Task: estimate the DFT (PBEsol) result for InO$_6$Pb$_2$Ta (I4/m).
Answer: CBM effective mass 0.30 m_e

Q: What does WC give for CdZnGe2O6 (R3) (on the lattice of CdZnHf2O6)?
A: The CBM effective mass is 0.12 m_e.

Q: What does GLLB-SC give for BaSnHf2O6 (Pmm2) (+1.6% biaxial strain in the (001) plane, other dimensions held)?
A: The CBM effective mass is 0.87 m_e.

Q: What does r2SCAN meta-GGA give for kyanite (Al$_2$O$_5$Si) (P-1) (+3% uniaxial strain along [001])?
A: The CBM effective mass is 0.41 m_e.

Task: estimate the DFT (PBEsol) result for BeCd$_3$S$_2$Se$_2$ (P3m1) (-0.5% biaxial strain in the (11-20) plane).
Answer: CBM effective mass 0.13 m_e

Q: What does DFT (PBEsol) give for GaAlBP3 (C2221) (+3% shear strain between [010] and [001])?
A: The CBM effective mass is 0.34 m_e.

Task: estimate the r2SCAN meta-GGA result for Sc2GaAlO6 (P-6m2).
Answer: CBM effective mass 0.58 m_e

Q: What does GLLB-SC give for K2SeBr6 (Fm-3m)?
A: The CBM effective mass is 0.40 m_e.